N diffusion along the coincidence interface of Cu(111) with Ti(0001) (4:3 lattice match, 30° rotation, strains of -0.6% and -0.6% in Ti) was studied in PBEsol (remark: the same calculation in r2SCAN missed its lab check; an idealized interface; metastable, as the host can rebuild around the defect), where its energy difference between substitutional N and the most stable state of N there equals 0.90 eV.